{"compound": "In2AlAs3", "space_group": "I-4m2, #119", "system": "As_Al^0, 30-atom cell", "method": "DFT-r2SCAN", "mean outward displacement of first-shell atoms from the defect site [Å]": 0.136, "largest displacement of a host atom [Å]": 0.137}
{"compound": "Fe2CoPdNi4", "space_group": "Pmmm, #47", "system": "Ni_Fe^0, 32-atom cell", "method": "DFT-PBEsol", "mean outward displacement of first-shell atoms from the defect site [Å]": -0.002, "largest displacement of a host atom [Å]": 0.015}
{"compound": "α-lithium aluminium oxide", "system": "V_Al^0, 28-atom cell", "method": "DFT-PBEsol", "mean outward displacement of first-shell atoms from the defect site [Å]": 0.124, "largest displacement of a host atom [Å]": 0.139}
{"compound": "PbSi4C5", "space_group": "R3m", "system": "neutral C vacancy (site 2 of 5), 30-atom cell", "method": "DFT-PBE", "mean outward displacement of first-shell atoms from the defect site [Å]": 0.017, "largest displacement of a host atom [Å]": 0.263}
{"compound": "calcite-type gallium orthoborate", "system": "V_B^0, 40-atom cell", "method": "DFT-PBEsol", "mean outward displacement of first-shell atoms from the defect site [Å]": 0.037, "largest displacement of a host atom [Å]": 0.040}
{"compound": "TaMoS4", "space_group": "P-6m2, #187", "system": "S_Mo^0, 24-atom cell", "method": "PBE+D3(BJ)", "mean outward displacement of first-shell atoms from the defect site [Å]": 0.050, "largest displacement of a host atom [Å]": 0.079}
{"compound": "Cd3HgZn2Se6", "space_group": "P3m1, #156", "system": "V_Zn^0 (site 1 of 2), 36-atom cell", "method": "DFT-PBE", "mean outward displacement of first-shell atoms from the defect site [Å]": -0.004, "largest displacement of a host atom [Å]": 0.269}
{"compound": "Sc4AlN5", "space_group": "C2/m, #12", "system": "V_Sc^0 (site 1 of 2), 30-atom cell", "method": "DFT-PBEsol", "mean outward displacement of first-shell atoms from the defect site [Å]": 0.123, "largest displacement of a host atom [Å]": 0.156}
{"compound": "bismuth orthosilicate", "space_group": "I-43d, #220", "system": "V_Si^0, 38-atom cell", "method": "DFT-PBEsol", "mean outward displacement of first-shell atoms from the defect site [Å]": 0.218, "largest displacement of a host atom [Å]": 0.587}
{"compound": "SnSiS2Se2", "space_group": "C2, #5", "system": "Si_Sn^0, under +3% of biaxial strain in the (001) plane ({110} on the underlying tetragonal axes), 30-atom cell", "method": "DFT-PBEsol", "mean outward displacement of first-shell atoms from the defect site [Å]": -0.271, "largest displacement of a host atom [Å]": 0.288}
{"compound": "GaAl2PAs2", "space_group": "P3m1, #156", "system": "V_Ga^0, 24-atom cell", "method": "DFT-PBE", "mean outward displacement of first-shell atoms from the defect site [Å]": -0.147, "largest displacement of a host atom [Å]": 0.171}
{"compound": "wurtzite MgO", "space_group": "P63mc", "system": "neutral Mg vacancy, 36-atom cell", "method": "DFT-r2SCAN", "mean outward displacement of first-shell atoms from the defect site [Å]": 0.212, "largest displacement of a host atom [Å]": 0.254}
{"compound": "Hf2Mn", "space_group": "Fd-3m", "system": "neutral Hf vacancy (6-fold site), 24-atom cell", "method": "DFT-PBEsol", "mean outward displacement of first-shell atoms from the defect site [Å]": -0.135, "largest displacement of a host atom [Å]": 0.135}
{"compound": "GaAl3P3As", "space_group": "Pmm2, #25", "system": "V_P^0 (site 3 of 3), 32-atom cell", "method": "DFT-PBE", "mean outward displacement of first-shell atoms from the defect site [Å]": -0.150, "largest displacement of a host atom [Å]": 0.213}
{"compound": "epsilon-FeSi-type nickel monosilicide", "system": "Ni_Si^0, 32-atom cell", "method": "DFT-PBE", "mean outward displacement of first-shell atoms from the defect site [Å]": 0.150, "largest displacement of a host atom [Å]": 0.195}
{"compound": "In3AlP3Sb", "space_group": "Amm2", "system": "neutral Al-on-Sb antisite, 32-atom cell", "method": "DFT-PBE", "mean outward displacement of first-shell atoms from the defect site [Å]": -0.073, "largest displacement of a host atom [Å]": 0.171}